Formula  Symmetry  Method  Remark  Result
ErRu2Si2  I4/mmm  r²SCAN  -  free-carrier plasma energy without interband screening 4.72 eV; minimum Drude plasma frequency over polarization directions 4.28 eV; lowest bulk plasmon energy 18.41 eV; solar-weighted absorptance of an optically thick sample 48 %; luminous transmittance of a 10 nm thick film 30 %; width of the energy range where the principal components of Re ε differ in sign 0.00 eV
Fr3PaS4  Cmmm, no. 65  HSE  -  calculated Eg (direct) 2.72 eV; calculated band gap in the presence of spin-orbit coupling 2.27 eV; calculated min. direct gap (incl. SOC) 2.47 eV
CaPtAu2Ga4  R-3m, no. 166  r²SCAN  -  N_3d(EF) of Ca in states/(eV·Ca atom) 0.31; N_5d(EF) of Pt in states/(eV·Pt atom) 0.20; N_5d(EF) of Au in states/(eV·Au atom) 0.094; N_4s(EF) of Ga in states/(eV·Ga atom) 0.086; N_4p(EF) of Ga in states/(eV·Ga atom) 0.38
CeFe2TiO6  P21/c, no. 14  r²SCAN+U  -  distance to the convex hull 136 meV per atom; ρ_calc 5.67 g/cm^3
Hf2Be17  P63/mmc  r²SCAN  -  bare plasma frequency ωpl 4.28 eV; vF,rms 7.03 ×10⁵ m/s; λ × ρ0 19.6 ×10⁻¹⁶ Ω m²; minimum unscreened plasma frequency 4.01 eV; largest principal value of ωp 4.78 eV; resistivity scaling figure of merit ρλ for the best axis 15.5 ×10⁻¹⁶ Ω m²
Sr3Pt3Cu  C2/m, no. 12  r²SCAN  -  atomic volume 24.8 Å^3/atom
Nb5Mo  P4/mmm, no. 123  r²SCAN  metallic, and in good metals electrons carry most of the heat  electronic thermal conductivity κe at 300 K estimated using the Wiedemann-Franz law 43 W/(m K); Pugh's ratio B/G 5.03; longitudinal sound velocity 5.19 km/s; vt 2.06 km/s; average sound velocity 2.33 km/s; ΘD 267 K; theoretical minimum κL 0.77 W/(m K)
Zr3RuRh2  P4/mmm  r²SCAN  -  modulus of elasticity in shear 41.3 GPa; E-modulus 115 GPa; Poisson's ratio 0.39; ρ_calc 9.17 g/cm^3; bulk modulus 181 GPa; Ranganathan–Ostoja-Starzewski anisotropy index 0.84
LiAuO2  I4122, no. 98  r²SCAN  -  atomic volume 11.7 Å^3/atom
Ni(OH)2  P-3m1  r²SCAN+U+rVV10  -  conduction-band effective mass 0.42 mₑ
Ca5LaIn6  Cmmm, no. 65  r²SCAN  -  main component Vzz of the EFG tensor at La 1.78 ×10²¹ V/m²; lanthanum electric field gradient (EFG) asymmetry parameter 0.95; modulus of the lanthanum nuclear quadrupole coupling e²Qq/h 8.88 MHz; max. NQR freq. (La) 1.72 MHz
TaNb2Te6  C2/m  r²SCAN+rVV10  -  average Ta Bader charge 1.38 e; average Nb Bader charge 1.16 e; average Te Bader charge -0.62 e
YScPt2  P21/m  r²SCAN  -  main component Vzz of the EFG tensor at Y -1.38 ×10²¹ V/m²; yttrium electric field gradient (EFG) asymmetry parameter 0.75; main component Vzz of the EFG tensor at Sc 2.40 ×10²¹ V/m²; scandium electric field gradient (EFG) asymmetry parameter 0.00; modulus of the scandium nuclear quadrupole coupling e²Qq/h 12.8 MHz; max. NQR freq. (Sc) 2.74 MHz
CaIn2GaSn  Cmcm, no. 63  r²SCAN  -  atomic volume 24.8 Å^3/atom
Mg8PtBi2  C2/m, no. 12  r²SCAN  -  reflectance trough wavelength 630 nm; reflectivity at the dip 52 %
SrAuSb  P-6m2, no. 187  r²SCAN+rVV10  -  N_4d(EF) of Sr in states/(eV·Sr atom) 0.35; N_5d(EF) of Au in states/(eV·Au atom) 0.030; N_5s(EF) of Sb in states/(eV·Sb atom) 0.005; N_5p(EF) of Sb in states/(eV·Sb atom) 0.10